Relaxed structures from a DFT study of W on Hf's site next to interstitial O in HfZrO4 (Pc); polar orthorhombic phase, Hf and Zr in alternate (001) planes

They can include metastable forms, forms that only their symmetry keeps from distorting, and reference structures, such as a clean host or a free molecule. Many lattices were held, and may come from another functional. Learned potentials proposed many of the starting structures, and made any amorphous part.

A supercell with the defect (23 Hf, 97 O, 1 W and 24 Zr atoms, charge -1, net moment 1 μB), relaxed in HSE06:
145
Lattice="-5.2731 -10.1022 5.0861 -5.25 5.0511 -10.1482 5.2808 -5.0511 -10.1641" pbc="T T T"
Zr -0.132 -1.205 -17.775
O -1.396 -4.863 -16.51
O -1.408 0.186 -16.495
O -0.704 -2.182 -15.953
Hf 0.183 -3.878 -15.259
Hf -2.439 -6.216 -15.239
Hf -2.458 -1.158 -15.243
O -1.202 -4.856 -13.985
O -3.833 -0.076 -14.031
O -1.177 0.19 -13.972
O -3.808 -5.231 -13.948
O -1.92 -7.24 -13.461
O 0.706 -2.863 -13.464
O -4.546 -7.929 -13.422
O -4.533 -2.835 -13.425
O -1.944 -2.141 -13.438
Zr -2.782 -8.916 -12.678
Zr -5.394 -6.241 -12.667
Zr -0.167 -6.23 -12.694
Zr -2.774 -3.851 -12.686
Zr 2.48 -3.846 -12.691
Zr -0.132 -1.19 -12.708
Zr -2.716 1.196 -12.654
O -4.041 -10.288 -11.412
O -1.413 -9.951 -11.402
O -4.036 -5.218 -11.392
O 1.232 -5.245 -11.421
O -1.407 -4.883 -11.431
O 3.878 -4.856 -11.406
O -4.001 -0.215 -11.436
O -1.365 0.177 -11.404
O -3.357 -7.89 -10.898
O -0.713 -7.265 -10.917
O -5.983 -7.238 -10.853
O -3.323 -2.862 -10.877
O 1.942 -2.852 -10.921
O -5.947 -2.174 -10.864
O -0.707 -2.223 -10.936
O -3.289 2.15 -10.804
Hf 2.839 -6.246 -10.18
Hf 0.205 -3.89 -10.174
Hf -2.432 -1.184 -10.178
Hf -5.046 1.175 -10.164
Hf -2.439 -11.304 -10.142
Hf -5.07 -8.918 -10.147
Hf 0.171 -8.919 -10.121
Hf -2.433 -6.22 -10.127
Hf -5.034 -3.841 -10.116
O -3.819 -10.273 -8.905
O -1.174 -9.965 -8.891
O -3.77 -5.218 -8.852
O 1.469 -5.243 -8.893
O -6.419 -4.862 -8.872
O -1.127 -4.882 -8.914
O 4.073 -4.868 -8.891
O -3.799 -0.181 -8.9
O -6.445 0.181 -8.918
O -1.156 0.175 -8.886
O -1.883 -7.332 -8.45
O 0.846 -2.793 -8.52
O -4.552 -7.915 -8.356
O -7.175 -2.183 -8.358
O -1.888 -2.171 -8.447
O -1.95 -12.235 -8.315
O 0.691 -7.952 -8.316
O -7.197 -7.2 -8.32
O 3.341 -7.223 -8.343
O -4.511 -2.853 -8.311
O -4.546 2.153 -8.322
Zr -0.128 -1.24 -7.685
Zr -0.144 -11.305 -7.602
Zr -2.763 -8.94 -7.627
Zr 2.474 -8.914 -7.636
Zr -5.383 -6.214 -7.585
Zr -8.048 -3.855 -7.582
Zr 2.479 -3.902 -7.638
Zr -5.402 -1.176 -7.626
Zr -2.762 1.146 -7.594
Zr -0.167 -6.243 -7.546
Zr -2.678 -3.834 -7.521
O -1.744 -5.331 -6.564
O -0.647 -3.136 -6.491
O -4.039 -10.302 -6.337
O 1.235 -10.287 -6.331
O -1.414 -9.938 -6.323
O -9.313 -5.252 -6.338
O -4.164 -5.17 -6.284
O 1.166 -5.157 -6.32
O -6.714 -4.867 -6.313
O -4.051 -0.182 -6.339
O -1.403 0 -6.335
O -0.71 -12.302 -5.773
O -3.37 -7.919 -5.839
O 1.917 -7.888 -5.818
O -5.982 -7.254 -5.793
O -8.626 -2.848 -5.794
O -5.974 -2.186 -5.806
O -3.339 2.168 -5.792
O -0.71 -7.304 -5.729
O -3.254 -2.855 -5.689
O 1.934 -2.852 -5.687
Hf 0.181 -14.003 -5.086
Hf -2.45 -11.302 -5.056
Hf -5.075 -8.934 -5.081
Hf 0.189 -8.941 -5.062
Hf -7.721 -6.235 -5.061
Hf -2.528 -6.281 -5.035
Hf -5.12 -3.858 -5.037
W 0.273 -3.614 -4.964
Hf -2.455 -1.167 -4.918
O -0.457 -1.787 -4.641
O -1.179 -4.748 -3.953
O -3.82 -10.262 -3.817
O -1.192 -9.917 -3.793
O -9.097 -5.239 -3.803
O -3.847 -5.226 -3.778
O -6.472 -4.888 -3.796
O -3.881 -0.168 -3.813
O -1.284 0.352 -3.769
O -4.525 -7.899 -3.301
O -7.189 -7.252 -3.25
O -1.912 -12.28 -3.232
O -1.913 -7.187 -3.216
O -4.606 -2.882 -3.24
O 0.701 -3.007 -3.016
O -2.146 -2.027 -2.938
Zr -0.153 -6.171 -2.599
Zr -0.215 -1.191 -2.581
Zr -2.778 -8.915 -2.518
Zr -5.43 -6.251 -2.517
Zr -2.83 -3.855 -2.493
O -4.03 -10.33 -1.279
O -1.404 -4.87 -1.309
O -1.396 -9.891 -1.242
O -4.063 -5.239 -1.235
O -3.365 -7.925 -0.717
O -6.006 -7.326 -0.733
O -0.694 -2.187 -0.654
O -3.359 -2.907 -0.624
Hf -2.413 -11.215 0.033
Hf -5.091 -8.992 0.017
Hf -2.443 -6.237 -0.008
O -3.802 -10.236 1.271
O -3.825 -5.251 1.275
O -4.578 -7.921 1.801
